Calculated properties

When ZrNiBi (F4̄3m, cubic) (r2SCAN structure) is calculated with r2SCAN + Boltzmann transport with a constant mean free path (remark: this method missed its lab check), the ordinary Hall effect (OHE) coefficient at 295 K (weak field, negative for electrons) is -2.31 ×10⁻¹⁰ m³/C.
We ran LAK + Boltzmann transport with a constant mean free path on Sr₁₀Al₄Si₆O (Immm, orthorhombic) (r2SCAN structure, axes a < b < c) (remark: the same calculation in r2SCAN missed its lab check; the mean Hall coefficient's sign depends on the scattering that is assumed; so anisotropic that a polycrystal's value can lie far from the mean; numerically unsure, as it hardly conducts in one direction) and found that its ordinary R_H (B ∥ a, B → 0, 295 K) is 182 ×10⁻¹⁰ m³/C, its ordinary R_H (B ∥ b, B → 0, 295 K) is 3.32 ×10⁻¹⁰ m³/C, its low-field ordinary Hall coefficient R_H at 295 K for B ∥ c is 8.82 ×10⁻¹⁰ m³/C and its ordinary R_H at 295 K (low-field limit, directional average, negative if electron-like) is 64.6 ×10⁻¹⁰ m³/C.
We ran HSE06 + Boltzmann transport with a constant mean free path on SrCd (Pm-3m) (r2SCAN structure) (remark: the same calculation in r2SCAN missed its lab check) and found that its ordinary Hall effect (OHE) coefficient at 295 K (weak field, negative for electrons) is 0.784 ×10⁻¹⁰ m³/C.
When VRh (P4/mmm, tetragonal) (r2SCAN structure) is calculated with LAK + Boltzmann transport with a constant mean free path (remark: the same calculation in r2SCAN missed its lab check; the lattice has imaginary phonons at 295 K in one or more functionals), the ordinary R_H (B ∥ a, B → 0, 295 K) is 0.955 ×10⁻¹⁰ m³/C, the low-field ordinary Hall coefficient R_H at 295 K for B ∥ c is 0.438 ×10⁻¹⁰ m³/C and the ordinary R_H at 295 K (low-field limit, directional average, negative if electron-like) is 0.783 ×10⁻¹⁰ m³/C.
When LaIr₂B₂C (I4/mmm, tetragonal) (r2SCAN structure) is calculated with PBEsol + Boltzmann transport with a constant relaxation time (remark: the same calculation in r2SCAN missed its lab check on Hall coefficients for a constant mean free path), the ordinary R_H (B ∥ a, B → 0, 295 K) is 3.47 ×10⁻¹⁰ m³/C, the low-field ordinary Hall coefficient R_H at 295 K for B ∥ c is 0.955 ×10⁻¹⁰ m³/C and the ordinary R_H at 295 K (low-field limit, directional average, negative if electron-like) is 2.63 ×10⁻¹⁰ m³/C.
We ran LAK + Boltzmann transport with a constant mean free path on LaOs4As12 (Im-3) (r2SCAN structure) (remark: the same calculation in r2SCAN missed its lab check) and found that its ordinary Hall effect (OHE) coefficient at 295 K (weak field, negative for electrons) is 18.2 ×10⁻¹⁰ m³/C.
When Mg3Pd (P63cm) (r2SCAN structure) is calculated with HSE06 + Boltzmann transport with a constant mean free path (remark: the same calculation in r2SCAN missed its lab check), the ordinary R_H (B ∥ a, B → 0, 295 K) is 1.09 ×10⁻¹⁰ m³/C, the low-field ordinary Hall coefficient R_H at 295 K for B ∥ c is -1.15 ×10⁻¹⁰ m³/C and the ordinary R_H at 295 K (low-field limit, directional average, negative if electron-like) is 0.341 ×10⁻¹⁰ m³/C.
We ran HSE06 + Boltzmann transport with a constant relaxation time on TaNi₂Te₂ (Pnma, orthorhombic) (r2SCAN structure, axes b < a < c) (remark: the same calculation in r2SCAN missed its lab check on Hall coefficients for a constant mean free path; without dispersion, so weakly bound layers or chains may lie too far apart; the mean Hall coefficient's sign depends on the scattering that is assumed; so anisotropic that a polycrystal's value can lie far from the mean; numerically unsure, as it hardly conducts in one direction) and found that its ordinary R_H (B ∥ a, B → 0, 295 K) is 1.45 ×10⁻¹⁰ m³/C, its ordinary R_H (B ∥ b, B → 0, 295 K) is -5.79 ×10⁻¹⁰ m³/C, its low-field ordinary Hall coefficient R_H at 295 K for B ∥ c is 6.44 ×10⁻¹⁰ m³/C and its ordinary R_H at 295 K (low-field limit, directional average, negative if electron-like) is 0.699 ×10⁻¹⁰ m³/C.
When dinickel boride (I4/mcm, tetragonal) is calculated with r2SCAN + Boltzmann transport with electron-phonon scattering (remark: this method missed its lab check on Hall coefficients for a constant mean free path), the ordinary R_H (B ∥ a, B → 0, 295 K) is 1.03 ×10⁻¹⁰ m³/C, the low-field ordinary Hall coefficient R_H at 295 K for B ∥ c is -0.637 ×10⁻¹⁰ m³/C, the ordinary R_H at 295 K (low-field limit, directional average, negative if electron-like) is 0.478 ×10⁻¹⁰ m³/C and the lattice-scattering-limited Hall mobility at 295 K based on averages over directions is 6.0 cm² V⁻¹ s⁻¹.
We ran r2SCAN + Boltzmann transport with a constant relaxation time on YAuSi (P63/mmc) (r2SCAN structure) (remark: this method missed its lab check on Hall coefficients for a constant mean free path; the mean Hall coefficient's sign depends on the scattering that is assumed) and found that its ordinary R_H (B ∥ a, B → 0, 295 K) is 2.15 ×10⁻¹⁰ m³/C, its low-field ordinary Hall coefficient R_H at 295 K for B ∥ c is 18.5 ×10⁻¹⁰ m³/C and its ordinary R_H at 295 K (low-field limit, directional average, negative if electron-like) is 7.62 ×10⁻¹⁰ m³/C.
We ran r2SCAN with spin–orbit coupling + Boltzmann transport with a constant mean free path on Rb₂LaNb₂O₇ (Cmcm, orthorhombic) (r2SCAN structure, axes c < b < a) (remark: the same calculation in r2SCAN missed its lab check; the mean Hall coefficient's sign depends on the scattering that is assumed; may not be converged; so anisotropic that a polycrystal's value can lie far from the mean; numerically unsure, as it hardly conducts in one direction) and found that its ordinary R_H (B ∥ a, B → 0, 295 K) is -11.4 ×10⁻¹⁰ m³/C, its ordinary R_H (B ∥ b, B → 0, 295 K) is -27.8 ×10⁻¹⁰ m³/C, its low-field ordinary Hall coefficient R_H at 295 K for B ∥ c is -25.4 ×10⁻¹⁰ m³/C and its ordinary R_H at 295 K (low-field limit, directional average, negative if electron-like) is -21.5 ×10⁻¹⁰ m³/C.
We ran r2SCAN with spin–orbit coupling + Boltzmann transport with a constant relaxation time on rock-salt yttrium monotelluride (Fm3̄m, cubic) (r2SCAN structure) (remark: the same calculation in r2SCAN missed its lab check on Hall coefficients for a constant mean free path; without dispersion, so weakly bound layers or chains may lie too far apart; the lattice has imaginary phonons at 295 K in one or more functionals) and found that its ordinary Hall effect (OHE) coefficient at 295 K (weak field, negative for electrons) is -2.84 ×10⁻¹⁰ m³/C.
When LuPtGe (Pnma, orthorhombic) (r2SCAN structure, axes b < a < c) is calculated with LAK + Boltzmann transport with a constant mean free path (remark: the same calculation in r2SCAN missed its lab check; so anisotropic that a polycrystal's value can lie far from the mean), the ordinary R_H (B ∥ a, B → 0, 295 K) is 3.28 ×10⁻¹⁰ m³/C, the ordinary R_H (B ∥ b, B → 0, 295 K) is 1.54 ×10⁻¹⁰ m³/C, the low-field ordinary Hall coefficient R_H at 295 K for B ∥ c is 2.25 ×10⁻¹⁰ m³/C and the ordinary R_H at 295 K (low-field limit, directional average, negative if electron-like) is 2.36 ×10⁻¹⁰ m³/C.
We ran LAK + Boltzmann transport with a constant relaxation time on Rh₅Si₃ (Pbam, orthorhombic) (r2SCAN structure, axes c < a < b) (remark: the same calculation in r2SCAN missed its lab check on Hall coefficients for a constant mean free path) and found that its ordinary R_H (B ∥ a, B → 0, 295 K) is 1.13 ×10⁻¹⁰ m³/C, its ordinary R_H (B ∥ b, B → 0, 295 K) is 1.83 ×10⁻¹⁰ m³/C, its low-field ordinary Hall coefficient R_H at 295 K for B ∥ c is 0.356 ×10⁻¹⁰ m³/C and its ordinary R_H at 295 K (low-field limit, directional average, negative if electron-like) is 1.10 ×10⁻¹⁰ m³/C.
We ran r2SCAN + Boltzmann transport with a constant mean free path on WP2 (Cmc21) (r2SCAN structure, axes a < c < b) (remark: this method missed its lab check; a component's sign depends on the scattering that is assumed; so anisotropic that a polycrystal's value can lie far from the mean) and found that its ordinary R_H (B ∥ a, B → 0, 295 K) is -6.11 ×10⁻¹⁰ m³/C, its ordinary R_H (B ∥ b, B → 0, 295 K) is 4.32 ×10⁻¹⁰ m³/C, its low-field ordinary Hall coefficient R_H at 295 K for B ∥ c is -18.4 ×10⁻¹⁰ m³/C and its ordinary R_H at 295 K (low-field limit, directional average, negative if electron-like) is -6.73 ×10⁻¹⁰ m³/C.
We ran HSE06 + Boltzmann transport with a constant relaxation time on Sr₂PbGe₂ (Cmmm, orthorhombic) (r2SCAN structure, axes a < c < b) (remark: the same calculation in r2SCAN missed its lab check on Hall coefficients for a constant mean free path; a component's sign depends on the scattering that is assumed) and found that its ordinary R_H (B ∥ a, B → 0, 295 K) is 1.12 ×10⁻¹⁰ m³/C, its ordinary R_H (B ∥ b, B → 0, 295 K) is -0.452 ×10⁻¹⁰ m³/C, its low-field ordinary Hall coefficient R_H at 295 K for B ∥ c is 3.19 ×10⁻¹⁰ m³/C and its ordinary R_H at 295 K (low-field limit, directional average, negative if electron-like) is 1.29 ×10⁻¹⁰ m³/C.
We ran r2SCAN + Boltzmann transport with a constant mean free path on CaPtCd (Pnma, orthorhombic) (r2SCAN structure, axes b < a < c) (remark: this method missed its lab check; the bands' parts of the mean Hall coefficient nearly cancel, so unequal scattering could change even its sign) and found that its ordinary R_H (B ∥ a, B → 0, 295 K) is 0.401 ×10⁻¹⁰ m³/C, its ordinary R_H (B ∥ b, B → 0, 295 K) is -3.53 ×10⁻¹⁰ m³/C, its low-field ordinary Hall coefficient R_H at 295 K for B ∥ c is -1.52 ×10⁻¹⁰ m³/C and its ordinary R_H at 295 K (low-field limit, directional average, negative if electron-like) is -1.55 ×10⁻¹⁰ m³/C.
When TaPd (P4/nmm) (r2SCAN structure) is calculated with LAK + Boltzmann transport with a constant relaxation time (remark: the same calculation in r2SCAN missed its lab check on Hall coefficients for a constant mean free path; a component's sign depends on the scattering that is assumed; so anisotropic that a polycrystal's value can lie far from the mean), the ordinary R_H (B ∥ a, B → 0, 295 K) is 1.54 ×10⁻¹⁰ m³/C, the low-field ordinary Hall coefficient R_H at 295 K for B ∥ c is 0.321 ×10⁻¹⁰ m³/C and the ordinary R_H at 295 K (low-field limit, directional average, negative if electron-like) is 1.13 ×10⁻¹⁰ m³/C.
We ran r2SCAN with spin–orbit coupling + Boltzmann transport with a constant relaxation time on Mo3Pd2N (P4132) (r2SCAN structure) (remark: the same calculation in r2SCAN missed its lab check on Hall coefficients for a constant mean free path; the mean Hall coefficient's sign depends on the scattering that is assumed) and found that its ordinary Hall effect (OHE) coefficient at 295 K (weak field, negative for electrons) is -2.33 ×10⁻¹⁰ m³/C.
We ran LAK + Boltzmann transport with a constant mean free path on CaHgSn (P63mc) (r2SCAN structure) (remark: the same calculation in r2SCAN missed its lab check; a component's sign depends on the scattering that is assumed; so anisotropic that a polycrystal's value can lie far from the mean) and found that its ordinary R_H (B ∥ a, B → 0, 295 K) is -61.5 ×10⁻¹⁰ m³/C, its low-field ordinary Hall coefficient R_H at 295 K for B ∥ c is -57.9 ×10⁻¹⁰ m³/C and its ordinary R_H at 295 K (low-field limit, directional average, negative if electron-like) is -60.3 ×10⁻¹⁰ m³/C.
When Sc₆Pb₅ (Ibam, orthorhombic) (r2SCAN structure, axes c < a < b) is calculated with LAK + Boltzmann transport with a constant mean free path (remark: the same calculation in r2SCAN missed its lab check; a component's sign depends on the scattering that is assumed), the ordinary R_H (B ∥ a, B → 0, 295 K) is 11.1 ×10⁻¹⁰ m³/C, the ordinary R_H (B ∥ b, B → 0, 295 K) is 9.24 ×10⁻¹⁰ m³/C, the low-field ordinary Hall coefficient R_H at 295 K for B ∥ c is 2.57 ×10⁻¹⁰ m³/C and the ordinary R_H at 295 K (low-field limit, directional average, negative if electron-like) is 7.63 ×10⁻¹⁰ m³/C.
We ran LAK + Boltzmann transport with a constant relaxation time on NaAuSn (Pnma, orthorhombic) (r2SCAN structure, axes b < a < c) (remark: the same calculation in r2SCAN missed its lab check on Hall coefficients for a constant mean free path) and found that its ordinary R_H (B ∥ a, B → 0, 295 K) is 1.24 ×10⁻¹⁰ m³/C, its ordinary R_H (B ∥ b, B → 0, 295 K) is -1.92 ×10⁻¹⁰ m³/C, its low-field ordinary Hall coefficient R_H at 295 K for B ∥ c is -4.32 ×10⁻¹⁰ m³/C and its ordinary R_H at 295 K (low-field limit, directional average, negative if electron-like) is -1.67 ×10⁻¹⁰ m³/C.
We ran LAK + Boltzmann transport with a constant relaxation time on BaAuSn₃ (I4mm, tetragonal) (r2SCAN structure) (remark: the same calculation in r2SCAN missed its lab check on Hall coefficients for a constant mean free path; so anisotropic that a polycrystal's value can lie far from the mean) and found that its ordinary R_H (B ∥ a, B → 0, 295 K) is 9.46 ×10⁻¹⁰ m³/C, its low-field ordinary Hall coefficient R_H at 295 K for B ∥ c is 7.94 ×10⁻¹⁰ m³/C and its ordinary R_H at 295 K (low-field limit, directional average, negative if electron-like) is 8.95 ×10⁻¹⁰ m³/C.
When rock-salt ScS (Fm-3m) (r2SCAN structure) is calculated with LAK + Boltzmann transport with a constant relaxation time (remark: the same calculation in r2SCAN missed its lab check on Hall coefficients for a constant mean free path), the ordinary Hall effect (OHE) coefficient at 295 K (weak field, negative for electrons) is -1.78 ×10⁻¹⁰ m³/C.
When Li₄Sr₃Sb₄ (Immm, orthorhombic) (r2SCAN structure, axes a < b < c) is calculated with r2SCAN with spin–orbit coupling + Boltzmann transport with a constant relaxation time (remark: the same calculation in r2SCAN missed its lab check on Hall coefficients for a constant mean free path; without dispersion, so weakly bound layers or chains may lie too far apart; a component's sign depends on the scattering that is assumed; so anisotropic that a polycrystal's value can lie far from the mean), the ordinary R_H (B ∥ a, B → 0, 295 K) is 48.5 ×10⁻¹⁰ m³/C, the ordinary R_H (B ∥ b, B → 0, 295 K) is 233 ×10⁻¹⁰ m³/C, the low-field ordinary Hall coefficient R_H at 295 K for B ∥ c is 28.3 ×10⁻¹⁰ m³/C and the ordinary R_H at 295 K (low-field limit, directional average, negative if electron-like) is 103 ×10⁻¹⁰ m³/C.
We ran r2SCAN with spin–orbit coupling + Boltzmann transport with a constant mean free path on Ag₂BiO₃ (Pnna, orthorhombic) (r2SCAN structure, axes a < b < c) (remark: the same calculation in r2SCAN missed its lab check; its Fermi surface is small, so slight doping could change this greatly; so anisotropic that a polycrystal's value can lie far from the mean) and found that its ordinary R_H (B ∥ a, B → 0, 295 K) is -487 ×10⁻¹⁰ m³/C, its ordinary R_H (B ∥ b, B → 0, 295 K) is -269 ×10⁻¹⁰ m³/C, its low-field ordinary Hall coefficient R_H at 295 K for B ∥ c is 304 ×10⁻¹⁰ m³/C and its ordinary R_H at 295 K (low-field limit, directional average, negative if electron-like) is -151 ×10⁻¹⁰ m³/C.
When LaNiPO (P4/nmm) (r2SCAN structure) is calculated with r2SCAN + Boltzmann transport with a constant mean free path (remark: this method missed its lab check; a component's sign depends on the scattering that is assumed; the bands' parts of the mean Hall coefficient nearly cancel, so unequal scattering could change even its sign; so anisotropic that a polycrystal's value can lie far from the mean; numerically unsure, as it hardly conducts in one direction), the ordinary R_H (B ∥ a, B → 0, 295 K) is 0.097 ×10⁻¹⁰ m³/C, the low-field ordinary Hall coefficient R_H at 295 K for B ∥ c is -0.937 ×10⁻¹⁰ m³/C and the ordinary R_H at 295 K (low-field limit, directional average, negative if electron-like) is -0.248 ×10⁻¹⁰ m³/C.
We ran r2SCAN with spin–orbit coupling + Boltzmann transport with a constant mean free path on β-PdZn (P4/mmm, tetragonal) (r2SCAN structure) (remark: the same calculation in r2SCAN missed its lab check; the mean Hall coefficient's sign depends on the scattering that is assumed; so anisotropic that a polycrystal's value can lie far from the mean) and found that its ordinary R_H (B ∥ a, B → 0, 295 K) is -0.417 ×10⁻¹⁰ m³/C, its low-field ordinary Hall coefficient R_H at 295 K for B ∥ c is 0.712 ×10⁻¹⁰ m³/C and its ordinary R_H at 295 K (low-field limit, directional average, negative if electron-like) is -0.040 ×10⁻¹⁰ m³/C.
When Ti₆Ge₅ (Ibam, orthorhombic) (r2SCAN structure, axes c < a < b) is calculated with PBEsol + Boltzmann transport with a constant relaxation time (remark: the same calculation in r2SCAN missed its lab check on Hall coefficients for a constant mean free path; the mean Hall coefficient's sign depends on the scattering that is assumed; so anisotropic that a polycrystal's value can lie far from the mean), the ordinary R_H (B ∥ a, B → 0, 295 K) is 7.97 ×10⁻¹⁰ m³/C, the ordinary R_H (B ∥ b, B → 0, 295 K) is -0.707 ×10⁻¹⁰ m³/C, the low-field ordinary Hall coefficient R_H at 295 K for B ∥ c is 0.294 ×10⁻¹⁰ m³/C and the ordinary R_H at 295 K (low-field limit, directional average, negative if electron-like) is 2.52 ×10⁻¹⁰ m³/C.
When B2 osmium monosilicide (r2SCAN structure) is calculated with r2SCAN + Boltzmann transport with a constant mean free path (remark: this method missed its lab check; the mean Hall coefficient's sign depends on the scattering that is assumed; the bands' parts of the mean Hall coefficient nearly cancel, so unequal scattering could change even its sign), the ordinary Hall effect (OHE) coefficient at 295 K (weak field, negative for electrons) is -1.50 ×10⁻¹⁰ m³/C.
When HfOsSi (P-62m) (r2SCAN structure) is calculated with PBEsol + Boltzmann transport with a constant relaxation time (remark: the same calculation in r2SCAN missed its lab check on Hall coefficients for a constant mean free path; a component's sign depends on the scattering that is assumed; so anisotropic that a polycrystal's value can lie far from the mean), the ordinary R_H (B ∥ a, B → 0, 295 K) is -0.106 ×10⁻¹⁰ m³/C, the low-field ordinary Hall coefficient R_H at 295 K for B ∥ c is -13.0 ×10⁻¹⁰ m³/C and the ordinary R_H at 295 K (low-field limit, directional average, negative if electron-like) is -4.39 ×10⁻¹⁰ m³/C.
When Sr₂Cu₆P₅ (I4/mmm, tetragonal) (r2SCAN structure) is calculated with PBEsol + Boltzmann transport with a constant relaxation time (remark: the same calculation in r2SCAN missed its lab check on Hall coefficients for a constant mean free path), the ordinary R_H (B ∥ a, B → 0, 295 K) is 8.70 ×10⁻¹⁰ m³/C, the low-field ordinary Hall coefficient R_H at 295 K for B ∥ c is -0.859 ×10⁻¹⁰ m³/C and the ordinary R_H at 295 K (low-field limit, directional average, negative if electron-like) is 5.51 ×10⁻¹⁰ m³/C.